Calculated properties

A substitutional Mg impurity at the Si site complexed with a substitutional Sn impurity at the Si site in low quartz (SiO2) (spin-polarized, total moment 1 μB at charge state -1 and 0 μB at charge state -2, not the lowest-energy structure but a metastable one at charge state -2) was studied in HSE06 hybrid DFT (remark: such barriers missed their lab check, and real ones can be far lower), where its Eb,n (classical, CC diagram, q = -1 before capture) equals 0.94 eV and its ΔEb for e⁻ capture (Marcus), initial charge state -1 equals 1.66 eV. Within ωB97M-V//ωB97X-D3(BJ), the gas-phase ion-pair formation e⁻ + Pt(cod) → Pt⁻ + cod⁺ + e⁻ (cod: 1,5-cyclooctadiene) (remark: not checked against measurements) is found to have a thermochemical threshold at 0 K of 9.03 eV.